DFT results

SmHf₂Rh₃ (P4/mmm, no. 123)
functional: r²SCAN
formation energy: -0.89 eV atom⁻¹

NdPtPb (P-62m)
functional: r²SCAN
bulk modulus B: 99 GPa

CsPt₈Si₈ (P422, no. 89)
functional: r²SCAN
magnetic moment per atom: 0.00 μ_B/atom

CsCuMoTe₄ (I4̄, no. 82)
functional: r2SCAN+rVV10
magnetic moment per atom: 0.00 μ_B/atom

CsHfReN₄(0001) (R3̄m, no. 166)
functional: r²SCAN
ionization energy: 3.47 eV

YNiO3 (Pnma)
functional: r²SCAN
site magnetic moment (max.): 0.94 Bohr magnetons
magnetization: 0.22 T
magnitude of the spin polarization at the Fermi level: 100 %
E(lowest non-FM order) − E(FM): 43 meV per magnetic atom
measured: YNiO3 (phase not stated): ordered moment = 1.4 μB (for Ni, Ni2+ site, expanded octahedra, neutron diffraction)

HoPd₂Sn (Fm3̄m, no. 225)
functional: r²SCAN
mass density: 10.89 g/cm³
energy above the convex hull of competing phases: 9 meV per atom
density of states at the Fermi level: 0.45 per eV per atom

Tc9Al8Ge10 (Cm)
functional: r²SCAN
magnetic moment per atom: 0.00 μ_B/atom

FeBi₂ (I4/mcm, no. 140)
functional: r²SCAN
magnetic moment per atom: 0.00 μ_B/atom

PdAuRe₂N₄ (Pmm2, no. 25)
functional: r²SCAN
bulk modulus B: 282 GPa

Li2CaPr2B3ON3Te4 (C2)
functional: r2SCAN+rVV10
formation energy: -1.64 eV atom⁻¹

Zr₃Al₃N (Fd3̄m, no. 227)
functional: r²SCAN
crystal elongation from the Wulff construction: 1
equilibrium crystal shape (ECS) flatness: 1
dominant facet family's share of the equilibrium crystal shape (ECS) area: 29 %
weighted surface energy γ̄ (Wulff shape): 1.81 J/m2
ΔEf (5 nm particle): -0.713 eV atom⁻¹
equilibrium morphology sphericity: 0.97

BaHSi2B2O8F (Cm)
functional: HSE06
calculated bandgap energy: 7.41 eV

FeNi₄Zn₂B₂As (P4/mbm, no. 127)
functional: r²SCAN
magnetic moment per atom: 0.00 μ_B/atom

VFeCo₂ (P4/mmm, no. 123)
functional: r²SCAN
spin polarization P of the electric current (P < 0 for minority spin): -61 %
minimum directional plasma frequency: 4.21 eV
ωp (maximum over directions): 5.05 eV
ρλ: 9.0 10⁻¹⁶ Ω m²
ρ × λ (best axis): 7.9 10⁻¹⁶ Ω m²
ρ × λ (worst-case axis): 12.5 10⁻¹⁶ Ω m²

Y₄Ga₃Te (Cmcm, no. 63)
functional: r²SCAN
mass density: 5.70 g/cm³
energy above the convex hull of competing phases: 6 meV per atom
atomisation energy per atom: 4.38 eV atom⁻¹
density of states at the Fermi level: 0.55 per eV per atom